SnZr3N (space group Cmcm)
functional: PET-OMAD-S (machine-learned potential)
remark: without LO-TO splitting
ω_max(Γ): 514 cm-1

CuNi2Co (space group P4/mmm)
functional: DFT (PBEsol)
remark: without LO-TO splitting
ω_max(Γ): 300 cm-1

InNi5 (space group Cmmm)
functional: PET-OMat-S (machine-learned potential)
remark: without LO-TO splitting
ω_max(Γ): 259 cm-1

Sn6Au2Pd (space group C2/m)
functional: DFT (PBEsol)
remark: without LO-TO splitting
ω_max(Γ): 180 cm-1

MnFe2F8 (space group I-42m)
functional: CHGNet 0.3.0 (machine-learned potential)
remark: not the ground state; without LO-TO splitting
ω_max(Γ): 538 cm-1

ZnCoLa (space group P-62m)
functional: SevenNet-l3i5 (machine-learned potential)
remark: without LO-TO splitting
ω_max(Γ): 229 cm-1

AuCa6Sb2 (space group P-62m)
functional: PET-OMat-S (machine-learned potential)
remark: without LO-TO splitting
ω_max(Γ): 215 cm-1

Li5CuO4 (space group C2/m)
functional: DFT (PBEsol)
remark: without LO-TO splitting
ω_max(Γ): 636 cm-1

Ti2Se3 (space group P21/m)
functional: PET-OMat-S (machine-learned potential)
remark: without LO-TO splitting
ω_max(Γ): 311 cm-1

BaKSb (space group P63/mmc)
functional: AM05
remark: without LO-TO splitting
ω_max(Γ): 138 cm-1

CaIrGa3 (space group I4mm)
functional: PET-MAD-S 1.6 (machine-learned potential)
remark: without LO-TO splitting
ω_max(Γ): 236 cm-1

NaKRbSb (space group F-43m)
functional: PET-OMat-S (machine-learned potential)
remark: without LO-TO splitting
ω_max(Γ): 120 cm-1

NiS6F2 (space group C2/m)
functional: rVV10
remark: not the ground state; without LO-TO splitting
ω_max(Γ): 471 cm-1

TiCoNi4Al4 (space group Cm)
functional: SevenNet-l3i5 (machine-learned potential)
remark: without LO-TO splitting
ω_max(Γ): 320 cm-1

CuAuNi2 (space group P4mm)
functional: DFT (PBEsol)
remark: without LO-TO splitting
ω_max(Γ): 262 cm-1

WNb3CN3 (space group P3m1)
functional: MACE-MPA-0 (machine-learned potential)
remark: without LO-TO splitting
ω_max(Γ): 539 cm-1